Nb2 Ni1 Rh2 (C2/m) by r²SCAN → per-atom electron population of the occupied Nb(4d) states 4.2, Nb 4d-band center vs. E_F (occupied states) -2.68 eV, per-atom electron population of the occupied Ni(3d) states 8.8, Ni 3d-band center vs. E_F (occupied states) -1.88 eV, per-atom electron population of the occupied Rh(4d) states 8.2, Rh 4d-band center vs. E_F (occupied states) -3.08 eV
Cs1 O8 Se2 Tl1 (R-3) by r²SCAN → per-atom electron population of the occupied Se(4p) states 1.4, band center ε_4p − E_VBM of occupied Se states -4.92 eV, per-atom electron population of the occupied O(2p) states 4.9, band center ε_2p − E_VBM of occupied O states -1.91 eV